Within DFT-PBEsol, the (001) surface of Ti5Nb2 (C2/c) (8.0 Å film) is found to have a γ_surf of 2.25 J/m2.